We ran HSEsol on TaPt2 (Immm) (at 3 GPa) (remark: without LO-TO splitting) and found that its highest phonon wavenumber at q = 0 (without LO–TO splitting) is 183 cm⁻¹. We ran GGA-PBEsol on BeAg2I4 (I-42m) and found that its average volume per atom is 33.4 A^3/atom. When Ag3GeS4 (I-42m) is calculated with r2SCAN+SOC, the mean density of states in a window of roughly ±0.2 eV centred on E_F is 0.718 states/eV per atom. We ran PET-OMat-S (machine-learned potential) on GaZr₃ (No. 194) (remark: without LO-TO splitting) and found that its highest phonon wavenumber at q = 0 (without LO–TO splitting) is 207 cm⁻¹. When TiSnO₃ (No. 11) is calculated with GGA-PBEsol, the electron effective mass m* is 3.53 m0. We ran HSE on ordered Mg₀.₅Zn₀.₅Y (No. 225) and found that its bulk modulus is 50 GPa. We ran DD-RSH-CAM on VNbCuO₆ (No. 1) and found that its computed band gap is 4.77 eV. We ran MACE-MPA-0 (machine-learned potential) on C15 Pt₂La and found that its min. optical phonon freq. at Γ (imag. as negative) is 63.64 cm⁻¹. We ran HSE on Ni₂CuMo (No. 139) and found that its computed band gap is 0.00 eV. We ran GGA-PBEsol on CoFeNbSi (No. 216) and found that its θ_D from elastic constants is 455.9 K. We ran LDA on Zr2CuSn (P4/mmm) (on the lattice of Ti2CuSn) and found that its mean density of states in a window of roughly ±0.2 eV centred on E_F is 0.817 states/eV per atom. When SnRuMg₂ (No. 194) is calculated with MACE-MPA-0 (machine-learned potential), the bulk modulus is 76 GPa. When ordered Cd₀.₆Mg₀.₄S (No. 119) is calculated with r²SCAN, the volumetric mass density is 3.738 g/cc, the average nearest-neighbor distance ⟨d_NN⟩ is 2.490 Å, the lattice parameter a is 4.102 Å, the cell parameter along the c axis is 28.84 Å and the Mg-site bond length averaged over the 4 nearest neighbours is 2.456 Å. When Cu₃Sc₂YO₆ (No. 12) is calculated with r²SCAN, the formation energy is -2.59 eV per atom. When CdZn₅MgO₇ (No. 8) is calculated with MACE-MPA-0 (machine-learned potential), the formation energy is -1.67 eV per atom. We ran GGA-PBEsol on InRb₂H₅ (No. 107) and found that its min. optical phonon freq. at Γ (imag. as negative) is -213.8 cm⁻¹, its mean electronic dielectric constant ε_∞ is 3.148 and its long-wavelength refractive index n_∞ averaged over polarisation directions is 1.774. When LaNi2PN (Cmcm) is calculated with r²SCAN, the mean density of states in a window of roughly ±0.4 eV centred on E_F is 0.622 states/eV per atom and the maximum zone-centre vibrational frequency of the computational cell is 490.7 cm⁻¹. We ran vdW-DF2 on Co₆TaHfSc₄ (No. 139) and found that its mean density of states in a window of roughly ±0.4 eV centred on E_F is 0.715 states/eV per atom, its spin polarization P close to the Fermi level is 13.28 % and its maximum spin magnetic moment on a single atom is 0.713 μB. When rocksalt ScS (No. 225) is calculated with HSE (remark: without LO-TO splitting), the highest phonon wavenumber at q = 0 (without LO–TO splitting) is 328 cm⁻¹. We ran WC on YIn2S3 (P-3m1) (remark: without LO-TO splitting) and found that its highest phonon wavenumber at q = 0 (without LO–TO splitting) is 256 cm⁻¹. When LaGe₂NbO₈ (No. 119) is calculated with v2-sregTM, the electron effective mass m* is 2.62 m0. We ran GGA-PBEsol on In₂Ir₂B (No. 71) and found that its formation energy is -0.21 eV per atom. We ran r²SCAN on Cu₅Rh (No. 123) and found that its min. optical phonon freq. at Γ (imag. as negative) is 89.70 cm⁻¹. When ZnHgMgS₃ (No. 156) is calculated with LDA, the harmonic mean of the directional hole effective masses is 0.350 m0.